First-principles data

## Ni1 O6 Pd1 Pt2 [Pbam]
r2SCAN+U results
cell volume per atom: 11.1 A^3/atom